Calculated properties

orthorhombic SnS(100) with a hexagonal Ti2AlC(0001) overlayer | r2SCAN+rVV10 | shortest interatomic distance across the interface: 2.37 Å | interface dipole potential: 0.734 eV
P-6m2 MoC(10-11) on Pnma Sb2S3(100) | r2SCAN+rVV10 | shortest interatomic distance across the interface: 2.20 Å | interface dipole potential: -0.891 eV